tetragonal (P42/nmc) Hf0.5Zr0.5O2 co-doped with Y on 6.25% and Ga on 6.25% of the cation sites, with compensating vacancies on 3.12% of the O sites, stress-free, Hf14Zr14Y2Ga2O62 SQS supercell, one configuration
functional: r²SCAN+rVV10
remark: the tetragonal cell is distorted, and is tetragonal only on average; the cell is held, and may deform if free
effective frequency of the polar phonons: 228 cm⁻¹

tetragonal P42/nmc phase of HfO2 in which aluminum replaces 6.25% of the cations, filling consecutive cation planes normal to the polar phase's b axis one at a time, and 1.56% of the oxygen atoms are removed for charge balance, unstrained Hf30Al2O63 supercell
functional: r²SCAN+rVV10
remark: the cell is held, and may deform if free
effective frequency of the polar phonons: 208 cm⁻¹

Si-doped t-HfO2 (P42/nmc, 12.5% Si on cation sites), stress-free, Hf28Si4O64 SQS supercell, one configuration
functional: r²SCAN+rVV10
remark: the tetragonal cell is distorted, and is tetragonal only on average; the cell is held, and may deform if free
effective frequency of the polar phonons: 271 cm⁻¹

tetragonal (P42/nmc) Hf0.5Zr0.5O2 with La on 3.12% of the cation sites, Ga on 3.12% of the cation sites and compensating vacancies on 1.56% of the O sites, stress-free, one quasi-random Hf15Zr15LaGaO63 cell
functional: r²SCAN+rVV10
remark: the cell is held, and may deform if free
effective frequency of the polar phonons: 193 cm⁻¹

tetragonal P42/nmc phase of HfO2 with 12.5% of its cations replaced by Ce atoms clustered on adjacent sites, unstrained Hf28Ce4O64 supercell
functional: r²SCAN+rVV10
remark: the tetragonal cell is distorted, and is tetragonal only on average; the cell is held, and may deform if free
effective frequency of the polar phonons: 161 cm⁻¹

La-doped polar orthorhombic (Pca2_1) ZrO2 with La on 6.25% of cation sites, compensating vacancies on 1.56% and uncompensated vacancies on 3.12% of the O sites, stress-free, Zr30La2O61 SQS supercell, one configuration
functional: r²SCAN+rVV10
remark: the gap is narrow, which makes responses unsure
effective frequency of the polar phonons: 296 cm⁻¹

tetragonal (P42/nmc) Hf0.5Zr0.5O2 co-doped with La on 6.25% and Ga on 6.25% of the cation sites, with compensating vacancies on 3.12% of the O sites, stress-free, Hf14Zr14La2Ga2O62 SQS supercell, one configuration
functional: r²SCAN+rVV10
remark: the tetragonal cell is distorted, and is tetragonal only on average; the cell is held, and may deform if free
effective frequency of the polar phonons: 234 cm⁻¹

Hf0.5Zr0.5O2, tetragonal, S.G. P42/nmc, cation sites 3.12% Mg and 3.12% W, stress-free, Hf15Zr15MgWO64 SQS supercell, one configuration
functional: r²SCAN+rVV10
remark: the cell is held, and may deform if free
effective frequency of the polar phonons: 143 cm⁻¹

ZrO2, tetragonal, S.G. P42/nmc, cation sites 12.5% Ga and 12.5% Nb, stress-free, Zr24Ga4Nb4O64 SQS supercell, one configuration
functional: r²SCAN+rVV10
remark: the tetragonal cell is distorted, and is tetragonal only on average; the cell is held, and may deform if free
effective frequency of the polar phonons: 195 cm⁻¹

ZrO2, tetragonal, S.G. P42/nmc, cation sites 6.25% Sc and 6.25% V, stress-free, Zr28Sc2V2O64 SQS supercell, one configuration
functional: r²SCAN+rVV10
remark: the cell is held, and may deform if free
effective frequency of the polar phonons: 233 cm⁻¹

wurtzite AlN with Cr on 16.7% of the cation sites, stress-free, one quasi-random Al40Cr8N48 cell
functional: r²SCAN+rVV10
remark: the gap is narrow, which makes responses unsure
effective polar phonon wavenumber perpendicular to c: 606 cm⁻¹
effective polar phonon frequency (∥ c): 572 cm⁻¹

ZrO2, tetragonal, S.G. P42/nmc, cation sites 6.25% Ga and 6.25% Ta, stress-free, Zr28Ga2Ta2O64 SQS supercell, one configuration
functional: r²SCAN+rVV10
remark: the cell is held, and may deform if free
effective frequency of the polar phonons: 194 cm⁻¹

Ge-doped t-Hf0.5Zr0.5O2 (P42/nmc, 6.25% Ge on cation sites), stress-free, Hf15Zr15Ge2O64 SQS supercell, one configuration
functional: r²SCAN+rVV10
remark: the cell is held, and may deform if free
effective frequency of the polar phonons: 188 cm⁻¹

tetragonal (P42/nmc) HfO2 with Si on 6.25% of the cation sites, stress-free, one quasi-random Hf30Si2O64 cell
functional: r²SCAN+rVV10
remark: the tetragonal cell is distorted, and is tetragonal only on average; the cell is held, and may deform if free
effective frequency of the polar phonons: 199 cm⁻¹